Computed values

Calculations on the exchange between HCOF and F2(H3C)Si–OCF3 with r2SCAN-D4 (Psi4) yield an activation energy of 1.208 eV and a ΔE of -0.361 eV. Calculations on a Σ5(210) grain boundary in Cu with its tight atom taken out, in a 2-fold cell with DFT-r2SCAN yield a segregation energy normalised per defect of -1.04 eV, a grain boundary excess energy of 1.08 J/m^2, an excess volume per unit grain boundary area of 0.302 Å and an area-specific resistance (ASR) of 0.175 fΩ m². Calculations on Li diffusion in amorphous SiO2 via the O–Si⁴⁺–N_O pathway (model E, site 20, ∠Si–O–Si = 120°, 127°) with DFT-HSE06 yield an energy difference for the hop (final minus initial) of -0.587 eV and a migration energy of 0.316 eV. Calculations on O/Mo(110) at +4% strain with PET-MAD (a learned potential) yield an O adatom adsorption energy (1/4 ML) of -5.07 eV, an E_ads(O) from 1/4 to 1/2 ML of -4.91 eV, a differential O adsorption energy from 1/2 to 1 ML of -4.33 eV and a perpendicular stretch frequency ν⊥ of O adatoms at 1/4 ML of 444 cm⁻¹. With PET-MAD (a learned potential), we obtain for Σ9(221) Cu with C_i at GB sites 1 and 2 plus C_Cu at the loose GB site a segregation energy normalised per defect of -1.14 eV, a grain boundary excess energy of -1.99 J/m^2 and an excess volume per unit grain boundary area of 1.04 Å. With the mean of r2SCAN and BEEF-vdW, we obtain for the oxygen adlayer formed by exposing Zr(0001) to 3 langmuirs of O2 at 600 K an adsorption energy of the last O atoms added of -6.04 eV and an average O adsorption energy of -6.02 eV. With r2SCAN (our DFT code, relaxing), we obtain for a Σ27(552) grain boundary in Mo with S for its roomy atom and S for its tight atom a segregation energy normalised per defect of -2.18 eV, an excess volume per unit grain boundary area of 1.13 Å and an area-specific resistance (ASR) of 1.206 fΩ m². Calculations on N hop along O-Si(IV)-S (S on the O site, SiO2/Si(111) interface, model A, around site 19, θ(Si-O-Si) = 140° and 130°) with PET-MAD (a learned potential) yield a form. energy w.r.t. the atom in c-Si of 3.10 eV and a migration energy of 0.158 eV. With PET-MAD (a learned potential), we obtain for Ir Σ5(210) GB (×2 cell) + P_i (site 1) + H_i (site 2) a segregation energy normalised per defect of -1.18 eV, a grain boundary excess energy of 0.242 J/m^2 and an excess volume per unit grain boundary area of 0.808 Å. Calculations on sulfur diffusion along the Si³⁺–O–Si⁴⁺ bridge (no. 28, bond angle 167°) in SiO2/Si(001) interface model A with PET-MAD (a learned potential) yield an energy difference for the hop (final minus initial) of 0.435 eV and a migration energy of 0.669 eV. With PET-MAD (a learned potential), we obtain for a (20-21) grain boundary in ruthenium where O occupies void 1 and C occupies void 3 a segregation energy normalised per defect of -1.19 eV and an excess volume per unit grain boundary area of 0.556 Å. Calculations on P for Si in plane 4 (site 1, with 4 Si as neighbours) at a contact of amorphous Ti0.33Si0.67 on Si, sample 3 with HSE06 + SOC yield an energy change on segregation from the bulk of -0.625 eV and a ΔSBH for electrons of -1.05 eV. Calculations on the Sb_Si defect coordinated to 2 Ti and 3 Si at site 3 in plane 2 of Si/a-Ti0.50Si0.50 junction sample 9 with a tunnelling model on r2SCAN (VASP, relaxed, spin orbit: False) yield a log10 of the specific contact resistance in Ω cm² of -9.35. With PET-MAD (a learned potential), we obtain for a Σ3(112) boundary in molybdenum, modeled in a 2-fold cell, with C occupying interstitial void 2 and S substituting for Mo at the compressed site a segregation energy normalised per defect of -0.594 eV, a grain boundary excess energy of -0.196 J/m^2 and an excess volume per unit grain boundary area of 0.765 Å. With r2SCAN (our DFT code, relaxing), we obtain for the C-decorated Σ11(332) boundary in Mo (interstitial position 1) a segregation energy normalised per defect of -2.16 eV, a grain boundary excess energy of 0.444 J/m^2, an excess volume per unit grain boundary area of 0.394 Å and an area-specific resistance (ASR) of 1.034 fΩ m². Calculations on a (10-11) GB in Ru with interstitial Cl at site 1 and Si substituting for Ru at the compressed site with PET-MAD (a learned potential) yield a segregation energy normalised per defect of -0.403 eV, a grain boundary excess energy of -0.58 J/m^2 and an excess volume per unit grain boundary area of 2.41 Å. With PET-MAD (a learned potential), we obtain for a Σ27(115) copper grain boundary with oxygen segregated to interstitial position 1 in a cell 2 times the base size a segregation energy normalised per defect of -0.9 eV, a grain boundary excess energy of 0.343 J/m^2 and an excess volume per unit grain boundary area of 0.365 Å. With BEEF-vdW (Quantum ESPRESSO, free layers: 2, layers: 4), we obtain for O/Hf(0001) at -4% strain an O adatom adsorption energy (1/4 ML) of -5.76 eV, an E_ads(O) from 1/4 to 1/2 ML of -5.53 eV, a differential O adsorption energy from 1/2 to 1 ML of -4.78 eV, an adsorption-induced work-function shift ΔΦ at θ = 1/4 ML of -0.18 eV and a perpendicular stretch frequency ν⊥ of O adatoms at 1/4 ML of 447 cm⁻¹. With PET-MAD (a learned potential), we obtain for arsenic migrating along Si⁰-Sn-O at the tin-substituted Si²⁺ site of the interface between (001)-oriented silicon and SiO2 (structure A, entry no. 32, 2.36 Å Si-Si bond, 142° Si-O-Si angle) a form. energy w.r.t. the atom in c-Si of 0.887 eV and an energy difference for the hop (final minus initial) of 1.67 eV. Calculations on interstitial In in the amorphous film of an a-Ti0.33(Si,Ge)0.67/Si0.5Ge0.5 contact (site 1, 1 Ge and 4 Si neighbors, sample 3) with a tunnelling model on r2SCAN (VASP, relaxed, spin orbit: False) yield a log10 of the specific contact resistance in Ω cm² of -8.69. With HSE06 + SOC, we obtain for Al_Ge at the a-Ti0.33(Si,Ge)0.67/Si0.5Ge0.5 contact (plane 3, site 3, 3 Ge + 1 Si neighbours, sample 4) an energy change on segregation from the bulk of -1.04 eV and a ΔSBH for electrons of 0.520 eV. Calculations on the Co Σ5(310) GB with two B interstitials (sites 1 and 2) with PET-OMATPES (a learned potential) yield a segregation energy normalised per defect of -1.87 eV, a grain boundary excess energy of -1.62 J/m^2 and an excess volume per unit grain boundary area of 0.566 Å. Calculations on substitutional Ga on Si site 2 (2 Ti, 3 Ge and 1 Si neighbors) in the amorphous Ti0.33(Si,Ge)0.67 contact layer on Si0.5Ge0.5 (sample 3) with r2SCAN (VASP, relaxed) yield an energy change on segregation from the bulk of -0.729 eV, a ΔSBH for electrons of 0.0895 eV and a dopant-induced volume change ΔV of 3.04 Å3. With DFT-HSE06, we obtain for Na diffusion via the O–Pb–O path in a-SiO2 with Pb on the Si⁴⁺ site (model D, around site 17, ∠Si–O–Si = 116° and 177°) a form. energy w.r.t. the atom in c-Si of -5.21 eV and an energy difference for the hop (final minus initial) of 0.281 eV.